Calculated properties

| Formula | System | Functional | Remark | Energy (enthalpy) relative to AbBcBbA BcCaCcB stacking [meV per unit cell] | Interlayer spacing between the facing atomic planes [Å] |
|---|---|---|---|---|---|
| parallel MoSi2N4 bilayer halfway between AbBcBbA BcCaCcB and AbBcBbA CaAbAaC stacking | under a vertical pressure of 4 GPa, sites lettered from the bottom, anions in capitals | DFT (LDA) | not checked against measurements | 25.27 | 2.765 |